Calculated properties

According to PET-OMAD-S (machine-learned potential), delafossite AgAlO2 in R-3m, no. 166 has a single-crystal elastic constant C44 of 20.38 GPa and a Poisson's ratio (Voigt–Reuss–Hill average) of 0.330.
According to GGA-PBEsol, Ca1 Ir1 La2 in R3m, no. 160 (at 2 gigapascals) (remark: without LO-TO splitting) has a top zone-centre optical mode of 147 cm^-1.
According to r2SCAN+D3(BJ), S1 Se3 Ta1 W1 in Pm, no. 6 (under biaxial strain of -1.5% in the (001) plane) has a theoretical bandgap of 0.00 eV.
According to GGA-PBEsol, Al3 Fe2 Ru1 in P4/mmm, no. 123 has a softest optical mode frequency at q = 0 (negative if unstable) of 148.8 cm^-1.
At the CAM-B3LYP level, O6 Pb1 Ru1 Te1 in P312, no. 149 (at 10 gigapascals) shows a net magnetization of 0.22 μB per atom.
At the RPA@r2SCAN level, Mo1 Si2 V1 in Pmm2, no. 25 (remark: doubtful: it includes the strain energy of another functional's geometry) shows an enthalpy of formation of -0.22 eV/atom.
At the r²SCAN level, As2 Hg1 Na2 Rb2 in R-3m, no. 166 shows an average electron effective mass of 0.26 m_e.
At the r²SCAN level, Mo2 Si8 Ta1 W1 in Pmmm, no. 47 shows an enthalpy of formation of -0.40 eV/atom.
According to GGA-PBEsol, B1 Cu1 Nb1 in P-62m, no. 189 has a volume of 11.2 A^3/atom.
At the r²SCAN level, CaCd2ZnTe4 in R3m shows a directional harmonic mean hole mass ⟨1/mh*⟩⁻¹ of 0.413 m_e.
At the PET-OMAD-S (machine-learned potential) level, Ta2GeSi3 in P4/nmm shows a volume of 14.8 A^3/atom.
According to HSE, Ba1 Zn1 in Pm-3m, no. 221 has a theoretical bandgap of 0.00 eV.
According to r²SCAN, ordered LaAl1.5Ga0.5 in Pmm2, no. 25 (same cell size and shape as La2Al3Si) has a directionally averaged bare plasma frequency of 3.710 eV and a ρ0λ averaged over transport directions of 18.41 10⁻¹⁶ Ω m².
At the SevenNet-0 (machine-learned potential) level, C1 Mo3 in Immm, no. 71 shows an enthalpy of formation of -0.17 eV/atom.
Measurements on unstrained CdS (zincblende, F-43m) find a band gap of 2.4 eV (300 K, direct). At the evGW@r2SCAN level, hawleyite (CdS) (shear strain of +1.5% between the [110] and [001] directions) shows a theoretical minimum direct energy gap of 2.456 eV.
According to GGA-PBEsol, Ir1 P1 Te1 in Pmn2_1, no. 31 has a softest optical mode frequency at q = 0 (negative if unstable) of 100.7 cm^-1.
At the GGA-PBEsol level, IrCu2Ga in P4/mmm (remark: doubtful: differences from other cells or methods may come from unequal k-meshes, smearings or other settings) shows a softest optical mode frequency at q = 0 (negative if unstable) of 133.3 cm^-1.
As measured, O2 S1 Sc2 (hexagonal, P63/mmc) has a formation enthalpy of -1828 kJ/mol (298 K). According to LAK, O2 S1 Sc2 in P-3m1, no. 164 has an enthalpy of formation of -3.36 eV/atom.
Experiment gives unstrained HfN (Fm-3m) a band gap of 0 eV (a metal, no gap). At the r²SCAN level, B1 HfN (shear strain of +3.6% between the [110] and [001] directions) shows a theoretical bandgap of 0.00 eV.
At the TM level, As1 Mn3 Pt1 in P-4m2, no. 115 (remark: doubtful: the cell isn't fully relaxed) shows an average DOS within approximately ±0.4 eV of the Fermi level of 0.612 states/eV per atom and a largest on-site spin moment of 3.617 μ_B.
At the RPA@r2SCAN level, F6 Hf1 Sr1 in Fm-3m, no. 225 (starting from the Fm-3m structure) shows an enthalpy of formation of -4.03 eV/atom.
According to r²SCAN, ordered YNi2SiAs0.5P0.5 in Amm2, no. 38 has a volume of 14.8 A^3/atom.
According to r2SCAN+rVV10, HfMo4Se10 in P-3m1 (on the lattice of HfSn4Se10) (remark: doubtful: two programs disagree under rVV10) has an average DOS within approximately ±0.4 eV of the Fermi level of 0.511 states/eV per atom, a spin polarization near the Fermi level of 90.97 % and a largest on-site spin moment of 1.969 μ_B.
According to SOGGA, Ag1 Li1 O1 in F-43m, no. 216 has a softest optical mode frequency at q = 0 (negative if unstable) of 90.22 cm^-1.
At the r2SCAN+D3(BJ)-ATM level, Ga5N3As2 in R3m shows a volume of 15.3 A^3/atom.
According to GGA-PBEsol, Be1 Cd4 S5 in I-4m2, no. 119 (remark: doubtful) has a mean high-frequency relative permittivity of 6.215 and a zero-frequency electronic refractive index (directional average) of 2.493.
At the rSCAN level, I2 K2 Li1 O1 Rb1 in I4mm, no. 107 shows an enthalpy of formation of -1.54 eV/atom.
According to HSE, Mn3Ni2 in Immm (remark: doubtful) has a volume of 14.6 A^3/atom.
At the r²SCAN level, CoPtSi2 in Pmc21 shows a lattice parameter a of 3.386 Å, a unit-cell edge length b of 5.912 Å, a c lattice constant of 5.270 Å, a volumetric mass density of 9.765 g/cm3 and a mean nearest-neighbor separation of 2.287 Å.
At the HSE level, Rh3Sn in I4/mmm (-3% biaxial strain in the (100) plane) (remark: without LO-TO splitting) shows a top zone-centre optical mode of 253 cm^-1.
According to GGA-PBEsol, C2 N2 Ti3 V1 in P4mm, no. 99 has an average DOS within approximately ±0.2 eV of the Fermi level of 0.383 states/eV per atom, an isotropic shear modulus μ (Hill approximation) of 207.7 GPa, an isotropic Young's modulus in the Voigt–Reuss–Hill (VRH) scheme of 504.4 GPa, a single-crystal elastic constant C11 of 576.3 GPa, a single-crystal elastic constant C12 of 206.0 GPa and a single-crystal elastic constant C13 of 119.4 GPa.
At the GGA-PBEsol level, Al1 Co3 Hf2 in R-3m, no. 166 shows a single-crystal elastic constant C33 of 317.6 GPa, a single-crystal elastic constant C44 of 65.19 GPa, a Poisson's ratio (Voigt–Reuss–Hill average) of 0.292, a polycrystalline longitudinal sound velocity of 5.225 km/s, a vt (polycrystal) of 2.832 km/s and a ΘD (elastic) of 393.4 K.